Computed values

Compound  Symmetry  Method  Result
TiFePt2  P4/mmm  DFT-r2SCAN  calculated fundamental gap including spin–orbit effects 0.00 eV
C5H5AgClN3O3  P2_12_12, #18  r²SCAN+rVV10  calculated band gap 2.7 eV
Sn(SCN)F  Pnma, #62  r²SCAN+rVV10  mean Bader charge on tin atoms 1.51 e; mean Bader charge on carbon atoms 0.55 e; mean Bader charge on nitrogen atoms -1.46 e; mean Bader charge on sulfur atoms 0.20 e; mean Bader charge on fluorine atoms -0.80 e
BaCa3Mg2  P4/mmm, #123  DFT-r2SCAN  Ca–Mg nearest-neighbor distance 3.45 Å; Ba–Ba nearest-neighbor distance 4.02 Å